First-principles data

crystal & symmetry & system & method & remark & E$_{vac}$ − E$_{F}$ [eV] \\
\hline
MnFe$_{2}$Ni & I4/mmm & (100)-oriented surface, film thickness 5.2 Å & HSE & doubtful & 4.17 \\